amorphous WO3, reaction W-O + HCl → W-Cl + H-O of one molecule with one W-O bond, at one 1.69 Å bond picked as typical, with the attacked W bonded to 5 O, and the leaving O to 1 W, with the molecule beside it, before it reacts
functional: r2SCAN+rVV10
remark: a learned potential made the glass; its cells are open ones, with large voids
distance of the departing oxygen atom from the attacked tungsten atom: 1.69 Å
distance between the attacked W and the Cl of the molecule: 4.25 Å
Cl(molecule)–H(transferred) distance: 1.29 Å
r(leaving O···transferred H): 4.33 Å